First-principles data

Compound; Theory; Shortest adsorbate-to-substrate Si–Mo bond distance [Å]; Shortest adsorbate-to-substrate H–Mo bond distance [Å]; Longest Si–H bond in the adsorbed species [Å]; Si-Si bond length of the adsorbed species [Å]
SiH2SiH2_ads on molybdenum (111); rev-vdW-DF2; 2.55; 1.94; 1.62; 2.50